Computed values

Ni(CH3)Cl adsorbed on Al-terminated NiAl(100) by rev-vdW-DF2 => smallest bond length between Ni of the adsorbate and Al of the surface 2.37 angstrom, minimum Ni-Ni bond length between adsorbate and surface 2.73 angstrom, smallest bond length between C of the adsorbate and Al of the surface 2.10 angstrom, smallest bond length between Cl of the adsorbate and Al of the surface 2.28 angstrom, d(Ni–C) in the adsorbate 2.18 angstrom, longest C-H bond length in the adsorbate 1.12 angstrom